Relaxed structures from a DFT study of interstitial In near the interface of amorphous Al2O3 on amorphous InGa3Zn2O8

They can include metastable forms and reference structures, such as a clean host or a free molecule. Learned potentials proposed many of the starting structures, and made any amorphous part.

A periodic cell (Al104Ga60In21O316Zn40, charge +1), relaxed in HSE06:
541
Lattice="11 11 0 -11 11 0 0 0 25.3497" pbc="T T T"
Ga -2.654 3.895 0.203
O -3.157 9.351 0.202
O 7.891 9.374 0.185
O 0.248 9.88 0.246
Ga -2.576 14.866 0.159
O 0.27 20.892 0.273
In 2.524 3.878 0.387
In 2.559 14.897 0.373
O -5.4 7.187 0.7
Zn -3.482 11.298 0.673
Zn 7.534 11.307 0.7
Zn -7.413 11.679 0.667
Zn 3.597 11.663 0.679
O 5.969 7.159 0.829
Ga -1.45 9.062 0.915
Ga -5.422 16.113 0.882
Ga 5.547 16.246 0.939
Ga -1.413 20.07 0.91
O 3.738 5.478 1.032
Ga 3.187 7.255 1.021
Ga 3.425 18.324 0.983
O -2.029 16.425 1.082
O 3.689 16.459 1.114
O -2.127 5.461 1.158
In -0.119 6.152 1.199
O 1.393 7.703 1.184
O -5.213 14.149 1.162
O 5.769 14.19 1.179
In -0.021 17.163 1.199
O 1.497 18.706 1.175
O -1.888 13.74 1.451
O -2.01 2.841 1.583
Zn 0.064 13.859 1.583
O 0.311 0.978 1.724
Zn -0.062 2.869 1.67
O 0.386 11.944 1.697
O -8.026 13.312 1.676
O 2.947 13.297 1.665
O -7.74 10.133 1.751
O 3.28 10.141 1.828
Zn -9.578 9.689 1.888
Zn 1.418 9.819 1.861
O -2.042 10.533 2.103
O 8.939 10.515 2.154
O -4.726 11.378 2.18
O 6.253 11.366 2.184
O 0.727 4.499 2.321
O -1.161 7.776 2.32
O 0.774 15.485 2.328
O -1.171 18.766 2.312
Ga -4.952 13.119 2.628
Ga 6.015 13.118 2.603
Ga 5.706 7.299 2.676
O 3.947 7.749 2.681
O -7.102 7.818 2.749
O -4.952 16.453 2.731
O -5.029 5.527 2.783
Zn -2.738 6.428 2.788
Zn -2.639 17.288 2.752
O -3.79 8.018 3.086
Ga -0.735 11.381 3.072
Ga 10.252 11.385 3.128
Zn -2.326 3.709 3.234
Zn -2.096 14.469 3.169
Ga -5.42 7.306 3.311
O 7.25 7.952 3.388
In -3.741 10.018 3.449
Ga -7.178 9.905 3.463
In 7.235 10.065 3.498
Ga 2.793 13.045 3.455
Ga -8.156 13.057 3.468
O 0.34 9.847 3.556
Ga 3.843 9.96 3.55
O 0.343 20.837 3.587
O 4.622 13.564 3.847
O 1.001 6.766 3.895
Ga -0.278 8.074 3.933
O -3.658 13.481 3.882
O 7.267 13.488 3.896
O -6.327 13.578 3.87
Zn 4.742 15.604 3.894
O 0.932 17.752 3.92
Ga -0.326 19.078 3.948
Zn -6.141 15.664 3.987
Ga 1.263 4.855 4.052
O -8.151 11.39 4.145
Ga 1.216 15.847 4.088
O -1.98 16.067 4.126
O 2.829 11.41 4.208
O -0.994 12.825 4.224
O -1.011 1.861 4.258
O -2.332 5.247 4.306
Zn 2.897 7.12 4.304
Zn 2.79 18.155 4.32
O -5.602 9.775 4.374
O 5.399 9.774 4.462
O 1.738 2.977 4.561
O 3.115 5.199 4.612
O 1.711 13.966 4.575
O 3.077 16.215 4.676
O -2.401 10.683 4.913
O 8.632 10.721 4.934
O -8.059 8.948 5.021
O 2.871 8.942 4.991
O -5.902 7.243 5.139
Zn -9.427 10.355 5.107
Zn 1.497 10.374 5.098
Ga -2.718 12.51 5.182
Ga 8.275 12.565 5.167
O 5.007 7.249 5.404
O -1.017 8.029 5.589
Ga -5.569 13.47 5.6
Ga 5.434 13.482 5.556
O 5.877 15.277 5.614
O -1.05 19.048 5.618
In 7.192 7.445 5.715
O -5.056 15.257 5.691
Zn -0.339 2.931 5.845
O 0.468 4.719 5.77
Zn -0.212 13.847 5.813
O 0.532 15.7 5.853
Ga -6.388 8.888 5.963
O 6.59 12.147 6.02
In -2.965 15.835 5.979
Ga 4.348 8.816 6.138
O -4.378 12.178 6.086
In -3.221 4.987 6.207
Zn 4.793 16.884 6.406
O -2.287 2.851 6.493
In 2.361 3.869 6.499
Zn -0.301 6.357 6.541
O -2.199 13.812 6.465
In 2.437 14.884 6.533
Zn 4.796 5.742 6.597
Zn -0.243 17.347 6.633
In -1.923 9.587 6.665
In 9.287 9.757 6.723
O 0.459 10.334 6.664
O 0.54 21.294 6.699
O 4.033 13.448 6.758
O -6.998 13.486 6.753
O -6.466 10.484 6.975
O 7.165 9.202 7.084
O 4.475 10.417 7.064
O -3.947 9.195 7.183
Ga 6.259 10.806 7.258
O 0.905 2.47 7.449
Ga -4.693 10.858 7.396
O 0.992 13.442 7.449
O -1.834 5.722 7.461
O 1.213 7.138 7.48
O -1.767 16.594 7.465
O 1.358 18.076 7.47
O -4.706 6.044 7.646
O 3.392 5.127 7.73
O 3.639 16.102 7.744
O -6.791 8.089 7.786
Ga 0.755 8.818 7.783
Zn -9.529 11.602 7.812
Zn 1.488 11.56 7.816
Ga 0.873 19.746 7.82
O -4.819 17.062 7.92
O 4.052 8.104 8.008
O -2.217 11.272 8.071
O 8.93 11.296 8.153
O -0.975 8.928 8.509
Ga 4.471 12.933 8.464
Ga -6.575 12.992 8.461
In -2.944 13.242 8.487
In 8.044 13.229 8.496
O -0.875 19.805 8.466
Ga -7.132 9.839 8.648
O 6.152 12.134 8.63
Zn 2.705 6.682 8.719
O -4.886 12.246 8.68
Zn 2.907 17.715 8.719
In -4.831 7.861 8.756
O 1.913 9.715 8.841
Ga 3.796 9.858 8.823
O -8.966 9.619 8.876
O -7.844 11.789 8.898
Ga 5.433 15.86 8.934
O -3.894 4.004 9.027
O 3.192 11.776 8.987
In 5.977 7.797 9.089
Ga 0.359 2.77 9.226
Zn -2.241 5.142 9.231
Ga 0.384 13.752 9.205
Ga -5.434 15.832 9.206
Zn -2.178 16.115 9.245
O -3.811 14.975 9.264
O -1.33 14.213 9.524
O -1.361 3.241 9.555
O -5.497 9.768 9.581
O 0.276 0.914 9.749
O 5.467 9.737 9.709
O 0.217 11.898 9.708
O 4.51 14.314 9.665
O -6.531 14.354 9.688
Ga -1.427 10.923 9.758
O 1.616 14.975 9.834
O 1.573 3.982 9.889
Ga 9.614 11.007 9.882
Ga -1.536 18.953 9.938
O -6.165 6.323 9.962
O -3.262 7.358 9.984
Ga -1.542 7.94 9.954
O -3.258 18.41 10.067
O 4.824 6.259 10.161
O -1.007 6.252 10.398
Zn -9.032 11.102 10.395
Zn 1.864 11.122 10.426
O -0.98 17.269 10.395
O 1.974 6.955 10.623
Zn -4.7 11.289 10.559
Zn 6.328 11.283 10.568
O -2.781 12.012 10.563
O 8.211 12.059 10.597
O 2.064 17.961 10.613
Ga 3.088 14.368 10.827
Ga 3.05 3.39 10.867
O -1.212 9.496 11.016
O -1.193 20.508 11.011
In 0.66 5.418 11.232
In 0.722 16.436 11.161
O -7.994 9.804 11.327
O 2.964 9.796 11.27
O -8.543 12.773 11.541
O 2.44 12.79 11.554
In -1.838 2.633 11.715
In -1.857 13.59 11.664
Zn -3.147 6.327 11.752
Zn -3.098 17.326 11.794
Ga 4.463 17.373 11.776
Ga 2.182 8.281 11.9
Ga 2.208 19.297 11.909
Ga 4.465 6.327 11.951
O -0.027 14.561 11.987
O 3.57 15.682 12.042
O -0.023 3.568 12.105
O 3.534 4.657 12.126
O -5.666 12.027 12.081
O 5.334 12.026 12.072
O -2.819 4.464 12.157
O -2.767 15.459 12.183
O -4.909 6.919 12.425
O 6.12 6.898 12.498
Zn 3.701 11.133 12.5
Zn -7.296 11.139 12.552
O -0.695 1.066 12.821
Ga 1.082 1.54 12.814
Ga -1.139 9.117 12.87
O -0.679 12.114 12.856
Ga 1.102 12.567 12.86
Ga -1.116 20.122 12.87
O 3.483 7.5 13.013
O -2.489 7.855 12.977
O 0.641 8.354 13.023
O 3.504 18.469 12.978
O -2.462 18.858 13.004
O 0.649 19.337 13.011
O 0.65 5.672 13.327
O 0.621 16.658 13.281
Ga -4.794 12.856 13.43
Ga 6.203 12.856 13.427
O -9.013 11.054 13.513
O 2.013 11.072 13.51
Ga 6.785 8.248 13.598
Ga -4.243 8.251 13.559
O -2.953 13.113 13.632
O 8.045 13.106 13.63
O -4.995 14.667 13.692
O 6.006 14.662 13.703
Al 0.063 15.067 13.7
Al -3.167 4.097 13.849
O -4.422 10.044 13.8
O 6.585 10.038 13.81
Zn -6.884 15.074 13.828
Zn 4.136 15.148 13.775
Al 0.163 4.079 13.877
Al -3.163 15.082 13.859
O 1.384 2.8 14.055
O 1.304 13.881 14.088
Al 0.724 7.088 14.307
Al 0.721 18.06 14.284
O -1.271 10.039 14.455
O 9.736 10.034 14.459
O -1.461 4.025 14.61
Ga 9.458 11.95 14.588
Ga -1.537 11.955 14.602
O -1.436 15.039 14.621
O -3.482 5.614 14.808
Al -7.235 7.501 14.827
O -3.48 16.596 14.826
Al 3.758 7.513 14.868
O 4.223 5.711 15.022
O 4.236 16.712 15.022
O -5.204 7.621 15.102
O 5.798 7.616 15.131
O -7.594 9.304 15.088
O 3.42 9.319 15.104
O -5.461 12.365 15.137
O 5.537 12.359 15.131
Al -8.959 10.473 15.15
Al 2.056 10.484 15.151
O 2.113 6.821 15.3
Al -4.494 10.847 15.336
Al 6.501 10.847 15.342
O 2.118 17.785 15.262
O -0.638 18.282 15.348
O -0.647 7.299 15.357
O 3.328 3.432 15.55
O 3.329 14.438 15.506
Al -5.097 5.8 15.636
Al -5.104 16.792 15.643
Al -2.208 6.507 15.747
Al 1.51 2.516 15.829
Al -2.195 17.491 15.751
O -0.427 1.916 15.885
O 0.857 4.306 15.873
Al 2.556 5.141 15.872
O -2.906 11.386 15.924
O 8.092 11.385 15.921
O -0.425 12.913 15.9
Al 1.484 13.526 15.858
Al 2.591 16.132 15.889
Al -1.017 9.01 15.966
O 0.727 9.661 16.03
O -8.671 11.957 16.049
O 2.331 11.972 16.039
Al -1.006 19.996 15.958
O 0.724 20.649 16.041
O -2.704 8.23 16.094
O 0.898 15.289 16.137
O -2.691 19.216 16.101
Al -6.163 13.698 16.195
Al 4.833 13.708 16.167
Al -1.14 3.572 16.388
Al -1.111 14.574 16.409
O -5.219 9.81 16.532
O 5.789 9.803 16.546
O -5.139 15.13 16.501
O 5.866 15.134 16.489
Al -4.37 8.22 16.746
Al -6.884 9.365 16.731
Al 4.122 9.366 16.748
Al 6.644 8.212 16.756
O -1.944 5.193 16.942
O -2.832 2.883 16.968
O -6.888 7.655 17
O 4.091 7.65 17.01
O -2.83 13.884 16.958
O -1.939 16.188 16.954
O -4.247 6.38 17.182
O -4.25 17.373 17.195
Al -3.614 4.434 17.365
Al -3.61 15.429 17.369
Al -2.939 12.226 17.487
Al 8.06 12.222 17.482
O 2.656 5.307 17.615
O -8.039 10.2 17.639
O 2.964 10.21 17.642
O 2.725 16.322 17.626
O -6.611 12.94 17.676
O 4.406 12.95 17.66
O 1.637 2.579 17.769
Al 1.214 9.63 17.759
O 1.641 13.53 17.809
Al 1.216 20.624 17.772
Al -8.235 12.026 17.914
Al 2.78 12.034 17.915
O -0.729 9.125 18.077
O -0.719 20.123 18.103
O -0.577 3.484 18.194
Al 2.934 6.979 18.154
O 1.484 7.971 18.238
O -0.594 14.464 18.224
Al 1.269 15.353 18.222
Al 2.961 17.992 18.152
O 1.494 18.963 18.24
Al 1.284 4.341 18.349
O -4.369 11.632 18.335
O 6.637 11.621 18.336
Al 0.022 1.815 18.524
O -4.066 8.54 18.471
O 6.938 8.534 18.48
O -1.534 11.828 18.484
O 9.461 11.827 18.482
O 0.222 5.739 18.601
O -10.007 11.224 18.568
O 0.987 11.194 18.6
Al 0.032 12.808 18.559
O 0.217 16.743 18.584
Al -1.44 5.072 18.946
Al -3.653 6.842 18.936
Al -3.653 17.832 18.945
Al -0.155 7.446 18.952
Al -1.428 16.063 18.953
Al -0.151 18.439 18.959
O -3.394 4.792 19.084
O -1.907 6.877 19.082
O -3.405 15.784 19.095
O -1.91 17.867 19.095
Al -5.782 12.549 19.216
Al 5.239 12.562 19.203
Al -1.435 10.259 19.327
Al 9.557 10.257 19.337
Al -4.528 10.068 19.385
Al 6.479 10.069 19.382
O -6.187 9.363 19.631
O 4.829 9.355 19.668
O -7.522 11.93 19.673
O 3.508 11.94 19.662
O 3.548 6.806 19.779
O 3.576 17.817 19.775
O 1.982 15.254 20.015
O 1.993 4.246 20.071
O -4.935 6.446 20.1
O 6.055 6.448 20.109
O -4.979 13.92 20.136
O 6.07 13.913 20.12
O 0.576 1.907 20.236
O -2.931 10.095 20.207
O 8.062 10.078 20.221
O 0.579 12.875 20.27
Al 1.094 11.13 20.481
Al -9.911 11.161 20.46
Al -4.761 15.703 20.517
Al 6.244 15.703 20.513
Al -5.997 7.842 20.623
O -8.818 9.737 20.574
O 2.232 9.733 20.616
O -5.191 11.463 20.616
O 5.816 11.468 20.624
O -1.125 4.702 20.668
O 0.284 7.501 20.671
Al 5.005 7.838 20.652
Al -7.143 10.454 20.666
Al 3.897 10.493 20.672
O -1.118 15.691 20.673
O 0.279 18.49 20.678
Al 3.032 5.504 20.826
O -0.453 10.302 20.759
Al 3.041 16.487 20.776
O -0.46 21.34 20.76
Al 1.4 3.035 21.241
Al 1.444 14.037 21.192
O 4.467 4.645 21.439
O 4.461 15.584 21.363
Al 0.126 5.832 21.517
Al 1.828 8.135 21.532
Al -4.347 12.814 21.464
Al 6.672 12.827 21.467
Al 0.172 16.798 21.515
Al 1.822 19.144 21.516
O -4.657 8.614 21.579
O 6.341 8.59 21.644
O 1.877 6.239 21.926
O 3.693 8.127 21.922
O -7.315 8.23 21.871
Al -3.295 9.583 21.865
Al 7.714 9.566 21.883
O -2.672 13.336 21.935
O 1.922 17.257 21.896
O -3.726 4.866 22.024
O 8.345 13.338 21.974
O -3.723 15.875 22.022
Al -2.034 4.217 22.141
Al -2.045 15.187 22.109
O 2.793 13.409 22.221
O -9.894 11.409 22.257
O 1.105 11.365 22.282
O -8.226 13.455 22.256
O 0.493 3.974 22.387
O 0.582 14.999 22.353
O -7 10.934 22.465
O 4.022 10.906 22.484
Al -0.286 10.155 22.57
Al 4.224 14.367 22.625
Al -0.269 21.183 22.571
O -1.818 9.05 22.696
Al -6.777 14.384 22.655
O -1.787 20.058 22.693
O -1.139 6.029 22.752
O -3.803 11.096 22.831
O -5.296 13.439 22.83
O 5.716 13.439 22.832
O -1.07 17.004 22.772
O 7.207 11.078 22.861
O 0.893 8.801 23.028
Al -8.428 11.821 23.033
Al 2.58 11.796 23.034
O 0.909 19.829 23.028
Al -4.363 5.758 23.422
O -5.929 6.392 23.407
Al -2.466 12.358 23.428
Al -4.312 16.763 23.437
Al -1.698 7.467 23.516
Al -6.723 7.908 23.468
Al 4.278 7.915 23.537
Al -5.536 10.79 23.489
Al 5.478 10.796 23.524
Al 8.527 12.346 23.455
Al -1.607 18.468 23.497
O 5.144 6.438 23.643
O -0.973 11.465 23.84
O -1.672 3.777 23.94
O 10.039 11.481 23.864
O -1.637 14.706 23.871
O -3.361 7.102 24.01
Al 0.126 14.955 24.009
O -3.282 18.11 23.955
Al 0.092 3.965 24.059
O -5.55 9.137 24.119
O 5.452 9.142 24.19
O -6.875 14.477 24.416
O 4.11 14.469 24.384
O 2.956 19.018 24.634
O 2.926 8.018 24.678
O 2.172 11.497 24.69
O -8.851 11.553 24.686
Al -5.224 13.547 24.733
Al 5.761 13.592 24.747
O -4.319 4.575 24.808
Al 1.07 8.387 24.768
O -3.421 12.895 24.828
O -4.255 15.546 24.789
Al 1.131 19.393 24.771
O -5.829 11.834 24.882
O 5.178 11.858 24.901
O 7.585 12.911 24.859
O 0.972 5.157 25.004
O -0.703 7.689 24.97
Al -4.364 8.183 25.033
Al 6.73 8.184 24.968
O 0.617 13.566 24.995
O 0.983 16.123 24.992
O -0.644 18.698 24.973
O 0.582 2.601 25.07
Al 0.438 0.752 25.211
Al 0.444 11.731 25.158
